First-principles data

With r²SCAN+U, we obtain for AlFeNa2Si4O12 in C2 a calculated min. direct gap of 3.19 eV. Calculations on Cs2PoI6 in Fm-3m with HSE06 yield a calculated min. direct gap of 2.48 eV, a calculated band gap including spin-orbit coupling of 1.51 eV and a calculated direct gap E_g,dir with spin-orbit coupling included of 1.51 eV. Calculations on NdLa2Rb3O6 in C2/m with r²SCAN (remark: 4f levels left out) yield a calculated min. direct gap of 3.88 eV. Calculations on NpAc3P2N8 in P-3m1 with HSE06 yield a calculated min. direct gap of 2.05 eV. Calculations on Sn2SrBa3O6 in P-3m1 with HSE06 yield a calculated min. direct gap of 3.07 eV, a calculated band gap including spin-orbit coupling of 2.70 eV and a calculated direct gap E_g,dir with spin-orbit coupling included of 3.05 eV. Calculations on Ce4PbS8 in C2/m with HSE06 yield a calculated min. direct gap of 1.13 eV. With HSE06, we obtain for Fe2Ge3 in P-4c2 (remark: HSE06's gap comes out well under the semilocal one, so its electrons may have settled in another state) a calculated min. direct gap of 0.41 eV. Calculations on CH7N3O4S in P21/c with HSE06 yield a calculated min. direct gap of 7.24 eV and a calculated band gap including spin-orbit coupling of 7.24 eV. Calculations on PdCdAg2Cl6 in P1 with HSE06 yield a calculated min. direct gap of 2.48 eV and a calculated band gap including spin-orbit coupling of 2.27 eV. Calculations on C22H36F8I2N2O2 in P-1 with HSE06 yield a calculated min. direct gap of 3.08 eV and a calculated band gap including spin-orbit coupling of 3.05 eV. With HSE06, we obtain for AcSbF8 in P21/m a calculated min. direct gap of 6.18 eV, a calculated band gap including spin-orbit coupling of 6.07 eV and a calculated direct gap E_g,dir with spin-orbit coupling included of 6.07 eV. With HSE06, we obtain for ZnHo2S4 in Pnma (remark: 4f levels left out) a calculated min. direct gap of 3.33 eV. With r²SCAN+U+rVV10, we obtain for SnCo2RbCl8 in R-3 a calculated min. direct gap of 1.55 eV and a calculated band gap including spin-orbit coupling of 0.30 eV. Calculations on YbCN3H3 in P63/m with HSE06 yield a calculated min. direct gap of 1.71 eV, a calculated band gap including spin-orbit coupling of 1.03 eV and a calculated direct gap E_g,dir with spin-orbit coupling included of 1.09 eV. With HSE06, we obtain for RaNi3V2O10H2 in R-3m a calculated min. direct gap of 3.92 eV and a calculated band gap including spin-orbit coupling of 3.89 eV. With HSE06, we obtain for β-Mo2HfO8 in C2/c a calculated min. direct gap of 4.45 eV, a calculated band gap including spin-orbit coupling of 4.38 eV and a calculated direct gap E_g,dir with spin-orbit coupling included of 4.45 eV. With HSE06, we obtain for CrSO4 in Cmcm a calculated min. direct gap of 2.93 eV. Calculations on K2FeSO4F3 in Pbcn with HSE06 yield a calculated min. direct gap of 4.08 eV. Calculations on MgZrS3O12 in R3c with HSE06 yield a calculated min. direct gap of 5.96 eV and a calculated band gap including spin-orbit coupling of 5.95 eV. With HSE06, we obtain for MnSrPoO6 in P312 a calculated min. direct gap of 3.18 eV and a calculated band gap including spin-orbit coupling of 3.13 eV. With HSE06, we obtain for CsSmCdSe3 in Cmcm (remark: 4f levels left out) a calculated min. direct gap of 3.04 eV. When it is measured, the band gap is 2.45 eV (single crystal, (001) face). With r²SCAN+rVV10, we obtain for C18H15BrO3 in P-1 a calculated min. direct gap of 2.58 eV. With HSE06, we obtain for AgS2 in Cc a calculated min. direct gap of 2.61 eV and a calculated band gap including spin-orbit coupling of 2.59 eV. With HSE06, we obtain for S2ICl in P-1 a calculated min. direct gap of 2.19 eV, a calculated band gap including spin-orbit coupling of 2.03 eV and a calculated direct gap E_g,dir with spin-orbit coupling included of 2.20 eV. With HSE06, we obtain for CuBaO2 in Cmcm a calculated min. direct gap of 3.11 eV. Calculations on NiSrF4 in P21/c with HSE06 yield a calculated min. direct gap of 6.37 eV. With HSE06, we obtain for TaFeO4 in P2/c a calculated min. direct gap of 3.67 eV and a calculated band gap including spin-orbit coupling of 3.63 eV. With HSE06, we obtain for GeSiAsP in P3m1 a calculated min. direct gap of 1.75 eV and a calculated band gap including spin-orbit coupling of 0.71 eV. Calculations on AuScSnS3 in Cmcm with HSE06 yield a calculated min. direct gap of 1.74 eV, a calculated band gap including spin-orbit coupling of 0.98 eV and a calculated direct gap E_g,dir with spin-orbit coupling included of 1.61 eV. With HSE06, we obtain for Ba2SrCu3F14 in C2/c a calculated min. direct gap of 1.97 eV. Calculations on C9H21Bi in Pc with r²SCAN+rVV10 yield a calculated min. direct gap of 4.04 eV and a calculated band gap including spin-orbit coupling of 3.77 eV. Calculations on Sr2BiCuO6 in C2/m with r²SCAN yield a calculated min. direct gap of 1.42 eV and a calculated band gap including spin-orbit coupling of 0.98 eV.